Formula	Space group	System	Functional	Remark	Surface energy [J/m²]
NaCuSe	P4/nmm, No. 129	(100) face, 4.0 Å thick film	PBE+D4	doubtful: it includes the strain energy of another functional's geometry	0.58
MgPb	Pmma, No. 51	(100) face, 8.0 Å thick film	DFT (PBEsol)	-	0.49
MoSiC2	R3m	(11-20) surface, 9.3 Å film	DFT (PBEsol)	doubtful: it includes the strain energy of another functional's geometry	2.17
Hf2Zr3N5	Immm	(010) surface, 6.8 Å film	PET-OMat-S (machine-learned potential)	-	1.14